Calculations on the reaction [C6H5N]H* + Ti(NMe2)4 → [C6H5N]Ti(NMe2)3* + HNMe2 (Ti(NMe2)4 = tetrakis(dimethylamido)titanium) at a full inhibitor layer of aniline (bound by aniline + OH* → C6H6N* + H2O; 2.7 per nm²) on OH-terminated amorphous TiO$_{2}$ (4.1 OH nm⁻²) (simulation cell cross-section 1.46 nm²) with optB88-vdW//r²SCAN+rVV10 (remark: not checked against measurements; one patch of a glass that a learned potential made) yield an apparent activation energy relative to the separated reactants of -0.34 eV, an activation barrier relative to the adsorbed state of 1.20 eV, a ΔE$_{rxn}$ (separated reactants → adsorbed products) of -1.68 eV and a ΔE, separated reactants → separated products of -1.12 eV.